* ZnBe2N2 in R-3m: DFT-HSE06 calculated Eg^dir 2.88 eV, ρ 4.17 g cm⁻³, energy relative to competing phases 160 meV per atom
* UO3·H2O in Cc, non-spin-polarized: r2SCAN+rVV10 calculated Eg^dir 2.43 eV
* PoOS in P4/nmm: DFT-HSE06 calculated Eg^dir 1.71 eV
* Rb2O in P63/mmc: DFT-HSE06 calculated Eg^dir 3.17 eV
* ZnWO4 in Fd-3m: DFT-HSE06 calculated Eg^dir 6.30 eV, ρ 6.48 g cm⁻³, energy relative to competing phases 106 meV per atom [experiment: ZnWO4 (P2/c): density 7.8 g/cm³ (experimental density)]
* Bi4Te3Se3 in R-3m: DFT-HSE06 calculated Eg^dir 0.66 eV
* In3Hf4Ta3O20 in P-1: r2SCANh calculated Eg^dir 4.61 eV, calculated Eg (with SOC) 4.60 eV, ρ 9.30 g cm⁻³, energy relative to competing phases 50 meV per atom
* RbOsO3 in R-3m: DFT-r2SCAN calculated Eg^dir 0.91 eV